Simulation summary

Task: estimate the LAK with a full core hole on r2SCAN geometries result for an O atom (neighbours Ga at 1.88 Å (which has 4 O), Zn at 1.94 Å (4 O), Zn at 2.05 Å (4 O), Zn at 2.27 Å (4 O); 2.79 Å from the defect) at an O vacancy (charge +2; the missing O was bonded to 4 Zn; nearest metals Zn at 2.1 Å, Zn at 2.6 Å, Zn at 2.7 Å, Zn at 2.8 Å and Zn at 3.4 Å) in amorphous ternary oxide containing gallium and zinc in a mole ratio of 1 to 5 (1 eV broadening, energy scale calibrated to ZnO's measured peak) (remark: not checked against measurements; a learned potential made the glass).
Answer: peak absorption cross section at the oxygen K edge (1st peak out of 5) 0.92 Mb, maximum cross-section σ_max of O K-edge absorption peak 2 of 5 0.85 Mb, O K-edge XANES intensity at the top of peak 3 of 5 (as a cross section) 0.77 Mb, σ_peak (O K-edge, peak 4 of 5) 0.55 Mb and σ_peak (O K-edge, peak 5 of 5) 0.38 Mb

Q: What does r2SCAN on HSE06 geometries give for a pair made of an O monovacancy and N on the O site in zircon (ZrSiO4) (charge 0, spin 1/2, about Cs symmetry, nucleus: Si with 4 O at 1.63 to 1.65 Å, 5.54 Å from the atom with the most spin) (remark: this charge is never the stable one; the isotropic part lacks core polarization)?
A: The isotropic hyperfine interaction with the ²⁹Si nucleus is -11.9 MHz and the ²⁹Si anisotropic HFCC A_aniso (A∥ = A_iso + 2A_aniso) is -0.50 MHz.

Task: estimate the HSE06 result for interstitial H near the interface of orthorhombic HfO2(100) on amorphous Al2O3 (0.2 Å into the amorphous Al2O3 from interface 1, bonded to 1 O at charge +1, bonded to 2 Al at charge -1) (remark: one site in one model; its depth differs with its charge).
Answer: integrated spin density in charge state -1 0.00 μB, nearest-neighbor distance of the H atom, to Al, charge state -1 1.576 Å and IAO charge of the H atom, charge state -1 -0.29 e

Task: estimate the r2SCAN on r2SCAN+rVV10 geometries result for a surface O atom (bonded to H and Si, and to Al of the adsorbate; 0.1 Å below the adsorbate-free surface's top heavy atom) beside the adsorbed product of the step O-AlEt2* → O-AlHEt* + CH2=CH2 (earlier: AlEt3 monomer binds at O-H and loses Et as C2H6) on silanol-terminated SiO2 (α-cristobalite, (101) face) with 4.9 single ≡Si–OH sites per nm² (coverage 0.61 per nm²) (remark: the product may have lower forms).
Answer: Bader atomic charge q(O) in the electronic ground state -1.52 e and Bader atomic charge q(O) in the core-hole final state, hole charge counted -0.92 e

Task: estimate the PBEsol ΔSCF on r2SCAN+rVV10 geometries result for a surface Si atom (bonded to 3 C, and to Cl of the adsorbate; 0.1 Å below the adsorbate-free surface's top heavy atom) beside reacted SiMe3Cl (split into C2H6ClSi (on C and Si) and CH3 (on Si)) on 4H-SiC slab with a bare (11-20) face (coverage 0.93 per nm²) (remark: its lab check passed, but had no case like this; other products may be lower).
Answer: Si 2p3/2 binding energy (referenced to the vacuum level of the adsorbate-free surface, calibrated to one measured line) 105.84 eV and silicon 2p3/2 core-electron binding energy shift (ΔCEBE) from the same level in the substrate 0.28 eV

Q: What does r2SCAN+rVV10 give for regular Al-O bond near the a-Al2O3/a-SiO2 interface (0.1 Å into the amorphous Al2O3 from interface 2, total charge 0, reaction: Al-O + H2 → Al-H + H-O) (remark: one path at one site in one model; the bonds that change differ from those named; more than one step, with one saddle converged; not checked against measurements)?
A: The activation energy of the forward reaction is 1.97 eV and the reverse reaction barrier is 1.08 eV.

Q: What does r²SCAN give for an In atom (neighbours O at 2.06, 2.09, 2.17, 2.17 and 2.23 Å; nearest metal In at 3.09 Å; 2.61 Å from the defect) at an O vacancy (charge +2; the missing O was bonded to 3 In and 1 Ga; nearest metals In at 2.4 Å, In at 2.4 Å, Ga at 2.5 Å, In at 2.6 Å and Ga at 3.1 Å) in amorphous In-Ga oxide (In:Ga = 1:1) (remark: such values missed their lab check, which had only other elements; a learned potential made the glass; includes a lasting rearrangement of the glass)?
A: The ¹¹⁵In quadrupolar coupling constant C_Q is 281 MHz and the EFG asymmetry parameter η is 0.79.

Q: What does r2SCAN+rVV10 give for Cs adatom on a free-standing GaSe monolayer containing a single top-layer Se vacancy (at the transition state for passing through)?
A: The z coordinate relative to the sheet's mid-plane is -2.81 Å, the Cs Bader charge is 0.74 e, the Cs magnetic moment (Hirshfeld) is 0.04 μB, the total magnetization is 1 μB, the minimum Cs–Se distance is 3.04 Å and the minimum Cs–Ga distance is 3.79 Å.

Q: What does LAK on r2SCAN geometries give for an O atom (bonded to 2 Ga and 2 Zn at 1.88 to 2.13 Å) (the lower in coupling of 2 such) in amorphous ternary oxide containing gallium and zinc in a mole ratio of 2 to 1 (defect-free, quenched sample 3) (remark: such values missed their lab check; a learned potential made the glass)?
A: The ¹⁷O quadrupolar coupling constant C_Q is -2.49 MHz.

Q: What does HSE06 give for Mn on the Zr site in monoclinic zirconium(IV) oxide (No. 14) (charge -1, spin 2, about C1 symmetry, nucleus: Zr with 7 O at 2.05 to 2.28 Å, 3.13 Å from the atom with the most spin) (remark: hardly checked against measurements for such a metal; the isotropic part is numerically unsure by about 3 MHz; the isotropic part lacks core polarization)?
A: The ⁹¹Zr isotropic hyperfine coupling constant is -3.10 MHz.

Q: What does HSE06 give for a pair made of Si on the Hf site and Si on the Hf site in monoclinic hafnium(IV) oxide (No. 14) (in its lowest form at each charge) (remark: the supercell may bias an open shell's anisotropy; not checked against measurements)?
A: The slope of defect formation energy vs. (001) biaxial tensile strain, charge state +1, Fermi level at VBM is 129 meV/% and the strain derivative of the defect formation energy under uniaxial tension along [100], charge state +1, Fermi level at the VBM is -3 meV/%.

Task: estimate the LAK on r2SCAN geometries result for a Ga atom (bonded to 5 O; 3.07 Å from the defect) at an O vacancy (charge +2; the missing O was bonded to 1 In and 2 Ga; nearest metals Ga at 2.0 Å, In at 2.0 Å, Ga at 3.0 Å, Ga at 3.1 Å and Ga at 3.5 Å) in amorphous In-Ga-Zn-O (In:Ga:Zn = 2:3:1) (remark: such values missed their lab check; a learned potential made the glass).
Answer: C_Q(⁷¹Ga) -11.8 MHz

Task: estimate the HSE06 result for interstitial-type H defect near the interface of an orthorhombic HfO2(100) layer on non-crystalline SiO2 (1.8 Å into the amorphous SiO2 from interface 1, bonded to 1 O at charge +1, bonded to 1 Si at charge -1) (remark: one site in one model; shallow levels aren't counted).
Answer: most stable charge state for E_F at the valence band maximum of orthorhombic HfO2 1 e and thermodynamically stable charge state at E_F = E_CBM of orthorhombic HfO2 -1 e

Task: estimate the r2SCAN+rVV10 result for the band of the bend of OH bonded to Hf and two La (the 4th highest in wavenumber of 4 such; one mode per cell) at the reacting site after the step O-HfCl3* + H2O → O-HfCl2(OH)* + HCl (earlier: HfCl4 binds at O-H and loses Cl as HCl) on hydroxylated hexagonal La2O3(0001) at a coverage of 10.0 OH per nm² (1.2 nm² cell) (remark: such values missed their lab check in r2SCAN+rVV10; one of several forms of this termination; the product may have lower forms; less sure, as it couples to atoms that were held).
Answer: harmonic vibrational wavenumber ν̃ 560 cm⁻¹ and harmonic wavenumber ν̃ of the deuterated analogue (D instead of H) 428 cm⁻¹

Task: estimate the LAK on r2SCAN geometries result for a Ga atom (bonded to 4 O; 2.64 Å from the defect) at interstitial H (charge -1; as a hydroxyl; nearest metals Ga at 2.6 Å, Ga at 2.6 Å, In at 2.6 Å, Ga at 2.6 Å and In at 2.7 Å) in amorphous In-Ga-Zn-O (In:Ga:Zn = 3:2:1) (remark: such values missed their lab check; a learned potential made the glass; it may ionize in a larger cell; metals trap two of the electrons, and in HSE06 such forms are almost never as stable as charge +1).
Answer: C_Q(⁷¹Ga) -23.3 MHz

Q: What does PBEsol on HSE06 geometries give for a pair made of Ti on the Hf site and Sc on the Hf site in hafnium zirconate (HfZrO4) (No. 7) (polar orthorhombic phase, Hf and Zr in alternate (001) planes, charge 0, spin 1/2, about C1 symmetry) (remark: a lower, rearranged state exists)?
A: The summed spin population Σρ(Hf) is 0.00 electrons, the summed spin population Σρ(O) is 1.04 electrons, the summed spin population Σρ(Sc) is -0.01 electrons, the summed spin population Σρ(Ti) is -0.02 electrons and the summed spin population Σρ(Zr) is -0.01 electrons.